{"formula": "gaseous GaMe(NEt2)⁻", "case": "singlet, anion of: (diethylamido)(methyl)gallium", "xc": "ωB97X-D3(BJ)", "zero-point energy [eV]": 4.688}
{"formula": "the reaction Rh(Me-amd)* + O* → Rh(CH3NC(CH3)NCH2)* + OH* on Rh(111)", "case": "Me-amd: N,N'-dimethylacetamidinate", "xc": "harmonic transition-state theory on RPBE//rev-vdW-DF2", "log10(k_f/s⁻¹) at 200 °C, per site at unit coverages": -1.9, "log10(k_f/s⁻¹) at 300 °C, per site at unit coverages": 0.5, "log10(k_f/s⁻¹) at 400 °C, per site at unit coverages": 2.2, "common logarithm of the rate constant of the back reaction in s⁻¹ per site, at 300 °C and unit coverages": 2.5}
{"formula": "diamond cubic elemental silicon", "case": "Tc at an interstitial site (Tc_i), charge 0, spin 1/2, about D2d symmetry, nucleus: Si with 4 Si at 2.36 Å, 6.08 Å from the atom with the most spin, mean of 8 alike", "xc": "HSE06", "remark": "sensitive to the k-mesh; the isotropic part lacks core polarization", "²⁹Si HFC A_xx (principal value of smallest magnitude) [MHz]": -3.30, "²⁹Si A-tensor principal component of second-largest magnitude [MHz]": -3.37, "²⁹Si A-tensor eigenvalue of greatest magnitude [MHz]": -4.86}
{"formula": "(100)-oriented orthorhombic Hf0.5Zr0.5O2 on amorphous SiO2", "case": "O atom (bonded to 1 Si at 1.60 Å and 1 Zr at 2.06 Å with an angle of 103°; 2.6 Å from the defect's centre; 0.9 Å into the amorphous SiO2 from the interface) at interstitial H (charge -1; 1.1 Å into the orthorhombic Hf0.5Zr0.5O2 from the interface) in a stack", "xc": "HSE06 ΔSCF", "remark": "atoms' shifts narrowly missed their lab check; one small model of the interface; the alloy is an ordered stand-in; includes this model's interface dipole", "core-level O 1s binding-energy shift (relative to the mean line inside the orthorhombic Hf0.5Zr0.5O2 without the defect) [eV]": -0.69}
{"formula": "gas-phase reaction SiF2(CH3)2 → SiF(CH2)(CH3) + HF", "xc": "ωB97M(2)//PBE0-D3(BJ)", "remark": "not checked against measurements", "ΔH_298K of reaction [kJ mol⁻¹]": 393.2}
{"formula": "a-InGaZnO4 at a low density of 5.53 g/cm³", "case": "O atom (bonded to 2 In and 1 Zn; 2.47 Å from the defect) at an O vacancy holding one H (charge -1; as H on metal; the missing O was bonded to 3 In and 1 Zn; nearest metals In at 1.7 Å, Zn at 2.0 Å, In at 2.5 Å, In at 2.7 Å and In at 2.8 Å)", "xc": "r²SCAN", "remark": "such values missed their lab check; a learned potential made the glass; it may ionize in a larger cell; metals trap two of the electrons, and in HSE06 such forms are almost never as stable as charge +1", "C_Q(¹⁷O) [MHz]": 4.02, "asymmetry η_Q of the quadrupole coupling tensor": 0.88}
{"formula": "alpha-quartz SiO2", "sg": "P3221", "case": "vanadium (V, which isn't a vacancy) on Si's site", "xc": "HSE06", "remark": "this method missed its lab check on levels", "ZPL position for hole capture by a center of charge -1 [eV]": 4.87, "relaxation energy E_rel (hole capture, initial charge -1) [eV]": 1.19, "avg. phonon energy (h⁺ capture at q = -1) [meV]": 111, "lower bound on the electron–phonon coupling strength (Huang–Rhys S) for hole capture at defect charge -1": 10.6, "classical energy barrier for hole capture by multiphonon emission at charge -1 [eV]": 2.86, "emission maximum assuming radiative hole capture by a center of charge -1 [eV]": 3.68}
{"formula": "hydroxylated α-Al2O3(0001) with 15.3 bridging OH/nm²", "case": "reaction O-H* + GaMe3 → O-GaMe2* + CH4 (first ligand exchange), periodic surface cell, 1.37 nm²", "xc": "transition-state theory on HSE06-D3(BJ)//r2SCAN+rVV10", "remark": "r2SCAN+rVV10 missed its lab check on barriers", "log10 of the rate constant in s⁻¹ from the adsorbed state at 100 °C": -1.4, "log10 of the rate constant in s⁻¹ from the adsorbed state at 200 °C": 1.6, "log10 of the rate constant in s⁻¹ from the adsorbed state at 300 °C": 3.6, "log10 of the rate constant in s⁻¹ from the adsorbed state at 400 °C": 5.0}
{"formula": "amorphous Si3N4, surface groups: 4.3 NH2/nm² + 4.3 NH/nm²", "case": "trimethylaluminium adsorbed, simulation cell cross-section 1.16 nm²", "xc": "transition-state theory on HSE06-D3(BJ)//r2SCAN+rVV10", "remark": "not checked against measurements; one patch of a glass that a learned potential made; the slab has a lower form", "E_a(molecular desorption, 250 °C) in the Arrhenius rate law [eV]": 1.67, "decadic logarithm of the molecular desorption rate constant in s⁻¹ at 150 °C": -1.0, "decadic logarithm of the molecular desorption rate constant in s⁻¹ at 250 °C": 2.8, "decadic logarithm of the molecular desorption rate constant in s⁻¹ at 350 °C": 5.4, "decadic logarithm of the molecular desorption rate constant in s⁻¹ at 450 °C": 7.2}
{"formula": "a free-standing (001) film of 8 cation layers cut from polar orthorhombic (Pca21) ZrO2", "case": "polar axis c, with 1 × (F⁻ added on the positive face and O replaced by F on the negative face) per 27 Å² cell", "xc": "r2SCAN on r2SCAN+rVV10 geometries", "remark": "not checked against measurements; rough, as the bare film leaves this phase", "energy change relative to the clean slab per surface charge pair added, with HF uptake and H2O release (negative if favourable) [eV]": -1.703}
{"formula": "wurtzite GaN co-doped with Li (2.08% of cation sites) and Si (4.17% of cation sites)", "case": "stress-free, Ga45Si2LiN48 SQS supercell, one configuration, monodomain", "xc": "r²SCAN", "remark": "not checked against measurements", "piezoelectric coefficient e33 [C/m²]": 0.74, "piezoelectric coefficient e31 [C/m²]": -0.41, "piezoelectric coefficient e15 [C/m²]": -0.28, "e31,f [C/m²]": -0.58}
{"formula": "aqueous species CoCl4(H2O)2⁻", "case": "octahedral, S = 0", "xc": "B3LYP-D4/C-PCM with no outer waters", "remark": "a closed shell was kept, though an open one is lower; a structure keeps a stray imaginary mode", "bond distance d(O–H) for the H with the most positive atomic charge [Å]": 0.973, "ZPE correction [kJ mol⁻¹]": 147.2, "CN of Co": 6}
{"formula": "Cu", "sg": "Fm-3m", "case": "H-N pair (interstitial H and interstitial N), 108-site supercell, 4.38 Å apart, sharing no host neighbours, H beside 6 Cu, N beside 6 Cu", "xc": "RPBE on rescaled r2SCAN geometries", "remark": "not checked against measurements", "binding energy (positive for attraction) [eV]": 0.006}
{"formula": "gas-phase reaction TeMe(SH) → TeMe + SH", "xc": "a collision-limit estimate on PBE0-D3(BJ)", "remark": "not checked against measurements; spin-orbit coupling is treated only roughly", "common logarithm of an upper bound on the high-pressure-limit rate constant in s⁻¹ at 200 °C": -7.9, "common logarithm of an upper bound on the high-pressure-limit rate constant in s⁻¹ at 300 °C": -3.6, "common logarithm of an upper bound on the high-pressure-limit rate constant in s⁻¹ at 400 °C": -0.6}
{"formula": "monoclinic hafnium dioxide", "sg": "P2_1/c, no. 14", "case": "F–H defect pair (F_O–H_i), charge -1, spin 1/2, on the O site with 3 Hf at a mean 2.08 Å, about C1 symmetry, nucleus: Hf with 7 O at 2.05 to 2.22 Å, 4.08 Å from the atom with the most spin", "xc": "HSE06", "remark": "this charge is never the stable one", "net spin within the atom's Voronoi cell [electrons]": 0.022, "l = 0 projected spin population in the atom's PAW sphere [electrons]": 0.001, "N_d↑ − N_d↓ in the atom's PAW sphere [electrons]": 0.021}
{"formula": "the reaction H2* → 2 H* on Mo(110) precovered with 4.5 N(CH3)2 per nm²", "case": "1.12 nm² cell", "xc": "harmonic transition-state theory on r2SCAN+rVV10//rev-vdW-DF2", "remark": "the same calculation in rev-vdW-DF2 missed its lab check on clean surfaces' barriers; it may split as it lands; the layer rearranges into a higher form than its reference, and a lower one may exist; no saddle, as the path falls straight to the products", "log10(k_1/s⁻¹), forward step, T = 200 °C": 12.1, "log10(k_1/s⁻¹), forward step, T = 300 °C": 11.7, "log10(k_1/s⁻¹), forward step, T = 400 °C": 11.4}